Crystal	Case	Theory	Remark	Ga 2p3/2 binding energy (referenced to the vacuum level of the adsorbate-free surface, calibrated to one measured line) [eV]
(10-10)-oriented β-Si₃N₄ with surface concentrations of 4.5 × 10¹⁴ NH₂/cm² and 4.5 × 10¹⁴ NH/cm²	Ga atom (bonded to 3 C, and to N of the surface) of intact adsorbed GaMe3, surface coverage 0.76 nm⁻²	HSE06 ΔSCF on r2SCAN+rVV10 geometries	its lab check passed, but had no case like this; its calibration, in a metal, may not carry over	1120.41
bare β-Ga2O3(010)	surface Ga atom (bonded to 3 O, and to N of the adsorbate; 0.2 Å below the adsorbate-free surface's top heavy atom; one of 2 alike) beside the adsorbed product of the step Hf(NMe2)4 → Hf(NMe2)3* + NMe2*, coverage 0.73 per nm²	HSE06 ΔSCF on r2SCAN+rVV10 geometries	its lab check passed, but had no case like this; the surface is metastable, as it has a lower form; its calibration, in a metal, may not carry over; the product may have lower forms	1123.31
clean GaAs(110)	surface Ga atom (bonded to 3 As, and to C of the adsorbate; 0.1 Å below the adsorbate-free surface's top heavy atom) beside reacted GaEt3 (split into C4H10Ga (on As) and C2H5 (on Ga)), surface coverage 0.74 nm⁻²	PBEsol ΔSCF on r2SCAN+rVV10 geometries	its lab check passed, but had no case like this; its calibration, in a metal, may not carry over; other products may be lower	1121.29